Calculated properties

When ceria (CeO2) (Fm-3m, no. 225) (temperature: 300) is calculated with DFT-r2SCAN, the maximum directional lattice thermal conductivity at 300 K from the Boltzmann transport equation with r2SCAN is 13.95 W/(m·K), the mean κ_lat at 300 K with no phonon–isotope scattering (r2SCAN phonon BTE) is 13.98 W/(m·K), the proportion of heat-carrying phonon scattering due to four-phonon interactions in an r2SCAN BTE calculation at 300 K is 4.6 %, the MFP below which phonons contribute 50% of κ_lat at 300 K (r²SCAN, BTE) is 9.2 nm, the r2SCAN-BTE κl ∥ a at 300 K is 13.95 W/(m·K) and the κph(300 K) parallel to b from the Peierls–Boltzmann equation at the r²SCAN level is 13.95 W/(m·K). Experiment gives it a thermal conductivity of 11.5 W/(m K) (ceramic, 311 K, bulk density 6.20 g/cm3, not fully dense).

When Sc2O3 (Ia-3) (temperature: 300) is calculated with Boltzmann equation in PET-MAD, on a structure that the potential relaxed and DFT didn't, the directionally averaged lattice contribution to the thermal conductivity at 300 K (MLFF + BTE) is 12.63 W/(m·K), the MLIP-BTE lattice thermal conductivity κL in the best-conducting direction at 300 K is 12.63 W/(m·K), the LTC in the most thermally resistive direction at 300 K from the phonon Boltzmann equation with MLIP force constants is 12.63 W/(m·K), the ratio of largest to smallest principal lattice thermal conductivity at 300 K from the phonon Boltzmann equation with a machine-learnt potential is 1.00, the isotopically pure mean κL at 300 K (MLIP, BTE) is 12.63 W/(m·K) and the MLIP-predicted mean relative line width of the phonon modes at 300 K from the Peierls-Boltzmann equation is 1.30 %. Experimentally, it has a thermal conductivity of 16.5 W/(m K) (single crystal).

We ran DFT (LDA) on Sr2BeAl (R3m, no. 160) and found that its total magnetic moment per atom is 0.00 μB/atom.

When Be4Al7CrO16 (Pm, no. 6) is calculated with r2SCAN+U, with HSE06's ε∞, the frequency of the highest optical mode at the Γ point (LO–TO splitting included) is 1086 1/cm and the wavenumber span over which the real part of the dielectric function ε1 is negative, within 770 to 1250 cm⁻¹ is 29 1/cm.